With OFR2, we obtain for monoclinic BiAlS2 [C2/m, no. 12] (remark: doubtful) a N(E) within ~0.4 eV of EF of 0.134 states/eV per atom.

Calculations on a substitutional lead impurity at the gallium site in tetragonal Ga2Se2Te [I41md, no. 109] (1 out of 12) with PBEsol yield a net spin magnetic moment per cell of 1 μ_B and a largest atomic spin magnetic moment of 0.186 μ_B.

Calculations on a free-standing 2D crystal of triclinic CuC3NH4I [P-1, no. 2] (1L nanosheet) with rVV10 yield an ionization energy of 4.59 eV.

With HSE06, we obtain for a substitutional copper impurity at the iron site in tetragonal Co2FeW [P4/mmm, no. 123] (1 out of 8) a N(E) within ~0.4 eV of EF of 0.317 states/eV per atom.

With AM05, we obtain for monoclinic Mg8C8GeN15 [C2/m, no. 12] (distant pair) a net spin magnetic moment per cell of 2 μ_B and a largest atomic spin magnetic moment of 0.274 μ_B.

With r2SCAN+D3(BJ)-ATM, we obtain for the (100) surface of CaGa4 [I4/mmm] (10.8 Å film) (remark: doubtful) a N(E) within ~0.2 eV of EF of 0.338 states/eV per atom.

With TM, we obtain for tetragonal RhV5Si2 [P-4m2, no. 115] a N(E) within ~0.4 eV of EF of 0.672 states/eV per atom.

With EAM (force field), we obtain for tetragonal Ag3Ti4 [I4/mmm, no. 139] a polycrystalline shear modulus in the Voigt-Reuss-Hill approximation of 29.90 GPa, a Young's modulus E in the Hill approximation of 81.24 GPa, a second-order elastic constant C11 of 153.4 GPa, a second-order elastic constant C12 of 49.35 GPa, a second-order elastic constant C13 of 84.80 GPa and a second-order elastic constant C33 of 116.7 GPa.

Calculations on tetragonal ordered ScRu2Ga0.5Al0.5 [P4/mmm, no. 123] with r2SCAN yield a volume of 14.8 A^3/atom.

Calculations on the (10-10) surface of Zr3IrNi2Zn3 [P-62m] (18.3 Å film) with HSE06 (remark: doubtful: it includes the strain energy of another functional's geometry) yield a surface energy of 2.01 J/m^2.

With HSE06, we obtain for BaMg2Ag4Zn [R-3m] a computed bandgap of 0.00 eV.

Calculations on tetragonal ordered Zn0.5Cd0.5SnSb2 [I-4, no. 82] with PBEsol yield a polycrystalline shear modulus in the Voigt-Reuss-Hill approximation of 20.83 GPa, a Young's modulus E in the Hill approximation of 54.16 GPa, a maximum phonon frequency at Γ (simulation cell) of 189.6 cm⁻¹, a ΔH_mix relative to ZnSnSb2 (I-42d) and CdSnSb2 (I-42d) of 3.449 meV per atom, a ν (Hill average) of 0.300 and a polycrystalline longitudinal sound velocity of 3.564 km/s.

Calculations on tetragonal Zn4PdCa2Si3 [P-4m2, no. 115] with r2SCAN+rVV10 yield a N(E) within ~0.4 eV of EF of 0.289 states/eV per atom.

Calculations on trigonal WNb2ZrN4 [P3m1, no. 156] with r2SCAN+SOC yield a N(E) within ~0.2 eV of EF of 0.381 states/eV per atom.

With HISS, we obtain for a (001) slab of cubic GaYF6 [Fm-3m, no. 225] (film thickness 16.2 Å) an ionization energy of 11.26 eV.

Calculations on hexagonal AlAu2Ca [P63/mmc, no. 194] with r2SCAN+rVV10 (remark: doubtful: it includes the strain energy of another functional's geometry) yield a formation enthalpy of -0.69 eV atom⁻¹.